Simulation summary

Calculations on an Au atom occupying a Ga lattice site in cubic GaAs (charge +1, spin 3/2, about C3v symmetry, nucleus: As with 3 Ga at 2.46 to 2.47 Å and 1 Au at 2.53 Å, 2.53 Å from the atom with the most spin) with r2SCAN on HSE06 geometries (remark: the ground state is unsure; rough, as it's sensitive to the k-mesh) yield a ⁷⁵As nuclear quadrupole coupling constant of 78.0 MHz.